Simulation summary

We ran r2SCAN+rVV10 on rescaled rev-vdW-DF2 geometries on out-diffusion of oxygen at the (111) face of palladium (1.7 O atoms/nm², from its most stable site up to 2.15 Å deep to that on the surface) and found that its overall barrier (without zero-point energy) is 0.33 eV.

When layered hexagonal GaN doped with 8.33 cat% La, held flat (clamped to the wurtzite phase's (0001) plane at +2% biaxial strain, one quasi-random Ga44La4N48 cell) is calculated with HSE06 on r2SCAN+rVV10 geometries (remark: not checked against measurements), the highest filled level relative to the wurtzite film's (aligned at the anions) is 0.18 eV and the lowest empty level relative to the wurtzite film's (aligned at the anions) is 0.17 eV.

We ran r2SCAN+rVV10//rev-vdW-DF2 on the loss of one H atom from adsorbed CH3CH2C to the Rh(211) surface, leaving CH3CHC* and H* (remark: not checked against measurements; the slab's lower magnetic state isn't used) and found that its reaction energy (each species adsorbed separately) is -0.23 eV.

We ran PBE0-D3(BJ) on the gas-phase reaction Ga(guan)3 → Ga(guan)2 + guan (guan: N,N'-diisopropyl-2-dimethylamidoguanidinato) (remark: not checked against measurements) and found that its bond dissociation enthalpy at 298 K is 313.1 kJ/mol and its reaction entropy at 298 K and 1 bar is 259 J/(mol K).

When the Rh(001)/P4mm-BaTiO3(001)/Rh(001) junction in short circuit (16 cation planes thick, ending in TiO2 below and BaO above, fcc Rh strained to fit the film, abrupt single-domain model, polarized toward the top interface) is calculated with TASK on r2SCAN+rVV10 geometries (remark: not checked against measurements), the out-of-plane electric field in the film (negative if it opposes the polarization) is 1.0 MV/cm.

When the band of the umbrella of CH3 bonded to Si (one mode per cell) at the reacting site after the step SiH3CH3(g) → SiH2CH3* + H* (at two bonded surface atoms (bare Ge and bare Ge)) on (110)-oriented germanium with hydrogen surface termination outside the reaction site (1.4 nm² cell) is calculated with GGA-PBEsol (remark: not checked against measurements; the product may have lower forms), the infrared intensity (per cell, field normal to the surface) is 3.6 km/mol.

When lithium substituting for zinc neighboring an oxygen vacancy in InGaZnO4 (indium gallium zinc oxide) [P2/m] (with its cations ordered, on the O site with 3 In + 1 Zn neighbours at a mean 2.12 Å, net spin 0 μB at charge +1 and 1 μB at charge 0, in a metastable form at charge +1) is calculated with HSE (remark: one charge is never the lowest (negative U); such barriers missed their lab check, and real ones can be far lower), the classical capture barrier from the configuration-coordinate curves (hole capture at charge 0) is 0.93 eV.

When the isolated neutral Br–Os diatomic system (lowest electronic state found, classical scattering by the repulsive part of the potential, by centre-of-mass energy) is calculated with scalar-relativistic r2SCAN (remark: not checked against measurements), the momentum-transfer cross section (at 100 eV) is 4.84 Å², the momentum-transfer cross section (at 300 eV) is 3.17 Å², the momentum-transfer cross section (at 1000 eV) is 1.80 Å² and the momentum-transfer cross section (at 3000 eV) is 0.998 Å².

We ran r²SCAN on the Σ5(430)/(100)[001] asymmetric tilt GB in fcc Ag and found that its radius of the largest interstitial hole, to the nearest nucleus is 2.28 Å.

When F on O's site next to a vacancy of O in alpha-quartz SiO2 [P3221] (charge +1) is calculated with r²SCAN, the Bader charge of O (one atom 3.8 Å from the defect's centre) is -1.60 e, the Bader charge of O (one atom 4.1 Å from the defect's centre) is -1.61 e and the Bader charge of O (one atom 4.3 Å from the defect's centre) is -1.62 e.

When the reactant complex of the gas-phase reaction Si(CH3)2(N(CH3)2)2 + SiH3OH → Si(CH3)2(OSiH3)(N(CH3)2) + HN(CH3)2 (singlet; second reactant: a molecular model of a lone silanol, in its smallest model; surface modeled: silica) is calculated with ωB97X-D3(BJ), the entropy at 298 K and 1 bar relative to the separated reactants is -161.6 J/(mol K) and the total Hirshfeld charge on the first reactant's atoms is 0.15 e.

We ran PBE0-D3(BJ)//ωB97X-D3(BJ) on the gas-phase dissociative electron attachment e⁻ + In(SiMe3)Cl2 → In(SiMe3)Cl + Cl⁻ (remark: not checked against measurements) and found that its thermochemical threshold energy at 0 K is 0.38 eV.